Computed values

compound & symmetry & case & theory & bulk modulus [GPa] \\
\hline
InAlAsSb & Pmm2 & at the lattice parameters of GaAlAsSb & DFT-PBE & 76 \\
In$_2$GaAlAs$_4$ & P$\bar{4}$m2 & - & DFT-PBE & 55 \\
LuTaO$_4$ & Pc & - & DFT (LDA) & 172 \\
VNiSi & F$\bar{4}$3m & - & DFT-PBEsol & 184 \\